Computed values

At the GGA-PBEsol level, the band of the bend of OH bonded to Ga and In (the 3rd highest in wavenumber of 3 such; one mode per cell) at the reacting site after the step O-H* + MoO2Cl2 → O-MoO2Cl* + HCl on amorphous InGaZnO$_4$ with a surface OH density of 6.9 nm⁻² (1.2 nm² cell) (remark: not checked against measurements; one small patch, and a learned potential made the glass; the product may have lower forms) shows an infrared band strength per cell for out-of-plane polarisation of 4.0 km/mol. At the rev-vdW-DF2 level, the band of the bend of OH bonded to two Al (the highest in wavenumber of 3 such; 2 modes per cell) at the reacting site after the step O-H* + (O)2HfCl2* → (O)3HfCl* + HCl (earlier: HfCl4 binds at O-H and loses Cl as HCl, then the grafted group loses Cl as HCl to another O-H) on hydroxylated (0001) surface of α-Al$_2$O$_3$ at a bridging OH coverage of 15.3 nm⁻² (1.4 nm² cell) (remark: not checked against measurements; the product may have lower forms) shows an infrared band strength per cell for out-of-plane polarisation of 5.9 km/mol. According to GGA-PBEsol, the band of the wag of H bonded to Mo and Si (one mode per cell) at the reacting site after the step SiH3(NiPr2) → SiH3* + NiPr2* on clean Mo(110) (1.1 nm² cell) (remark: not checked against measurements; the product may have lower forms) has an infrared band strength per cell for out-of-plane polarisation of 0.0 km/mol. According to r2SCAN+rVV10, the band of the antisymmetric Mo-Cl stretch of Cl bonded to Mo (mixed with the skeletal bend at Mo bonded to two Cl, N and two O; one mode per cell) at the reacting site after the step O-MoOCl3* + NH3 → O-MoOCl2(NH2)* + HCl (earlier: MoOCl4 binds at O-H and loses Cl as HCl) on α-cristobalite SiO2(101) with 4.9 single silanols per nm² (1.6 nm² cell) (remark: not checked against measurements; the product may have lower forms; less sure, as it couples to atoms that were held) has an infrared band strength per cell for out-of-plane polarisation of 0.1 km/mol.